Calculated properties

r2SCAN+rVV10 predicts that U(PO4)F2 (Pmmn) has a sizes of spin moments (with spin-orbit coupling, U) of 0.78 μB.
DFT-r2SCAN predicts that MgFeW2N4 (magnesium iron tungsten nitride) (P2_1/m, monoclinic) has a sizes of spin moments (with spin-orbit coupling, Fe) of 3.34 μB and a net spin moment (with spin-orbit coupling) of 3.96 μB per formula unit.
r2SCAN+U predicts that Ra3Fe3TaSi2O14 (P321) has a sizes of spin moments (with spin-orbit coupling, Fe) of 3.80 μB and a net spin moment (with spin-orbit coupling) of 5.00 μB per formula unit.
r2SCAN+rVV10 predicts that UTi3S8 (uranium titanium sulfide) (C2/m, monoclinic) has a sizes of spin moments (with spin-orbit coupling, U) of 1.35 μB and a net spin moment (with spin-orbit coupling) of 1.88 μB per formula unit.
DFT-r2SCAN gives intermetallic GdAu (Cmcm, orthorhombic) a sizes of spin moments (with spin-orbit coupling, Gd) of 7.10 μB.
DFT-r2SCAN gives Y2CoIrGa (Imm2) a sizes of spin moments (with spin-orbit coupling, Co) of 1.23 μB and a net spin moment (with spin-orbit coupling) of 1.00 μB per formula unit.
r2SCAN+U gives K2PuSnBr8 (P2/m) a sizes of spin moments (with spin-orbit coupling, Pu) of 4.61 μB and a sizes of spin moments (with spin-orbit coupling, Sn) of 0.21 μB.
DFT-r2SCAN gives intermetallic Fe6CoIr (P4/mmm, tetragonal) a sizes of spin moments (with spin-orbit coupling, Co) of 2.00 μB, a sizes of spin moments (with spin-orbit coupling, Ir) of 0.76 μB and a net spin moment (with spin-orbit coupling) of 19.23 μB per formula unit.
r2SCAN+rVV10 gives Li2UI6 (lithium uranium iodide) (P-31c, trigonal) a sizes of spin moments (with spin-orbit coupling, U) of 1.96 μB.
DFT-r2SCAN gives Na3Cd3OsO8 (sodium cadmium osmium oxide) (R-3m, rhombohedral) a sizes of spin moments (with spin-orbit coupling, Os) of 0.44 μB and a net spin moment (with spin-orbit coupling) of 0.93 μB per formula unit.
DFT-r2SCAN predicts that Ca3PuS4 (calcium plutonium sulfide) (P4/mmm, tetragonal) has a sizes of spin moments (with spin-orbit coupling, Pu) of 4.92 μB.
DFT-r2SCAN gives intermetallic Hf6FeSn2 (P-62m, hexagonal) a sizes of spin moments (with spin-orbit coupling, Fe) of 1.43 μB and a net spin moment (with spin-orbit coupling) of 1.15 μB per formula unit.